Crystal	Symmetry	Method	Result
La5Mg8Sn8	C2/m	DFT-r2SCAN	Mg–Sn nearest-neighbor distance 2.80 Å; La–Sn nearest-neighbor distance 3.26 Å
NiRh<sub>4</sub>Ga<sub>5</sub>	P4/mmm, no. 123	DFT-r2SCAN	avg. Bader charge (Ni) -0.31 e; avg. Bader charge (Rh) -0.67 e; avg. Bader charge (Ga) 0.60 e